DFT results

B substituting for Ga at the Ga core of a 30° Shockley partial in gallium(III) arsenide (F-43m) (Burgers vector 1/6⟨112⟩, line along ⟨110⟩, glide plane (111), core structure: glide set, with its core atoms paired along the line, one defect per 16.0 Å of line) was studied in HSE06 on r2SCAN geometries (remark: the same calculation in r2SCAN missed its lab check in Si), where its segregation energy to the dislocation for charge state 0, sign chosen so that positive means attraction equals 0.38 eV.